Calculated properties

A Cl atom (bonded to Nb, and to Ir of the surface; one of 4 alike) of intact adsorbed NbCl5 on uncovered (111) face of iridium (coverage = 0.98/nm2) was studied in r2SCAN+rVV10, where its bond length Cl-Nb equals 2.58 Å, its bond length Cl-Ir (to the surface) equals 2.39 Å and its height above the adsorbate-free surface's top heavy atom equals 2.4 Å.